formula; symmetry; theory; bulk modulus [GPa]
CoCuAl2; Fm-3m, No. 225; PBE; 148